Computed values

crystal & symmetry & theory & result \\
\hline
RbBrF$_{2}$ & P6$_{3}$/mmc & DFT-PBEsol & elastic constant C44 -0.92 GPa \\
TlZnF3 & Pm-3m & DFT (LDA) & bulk modulus 99 GPa \\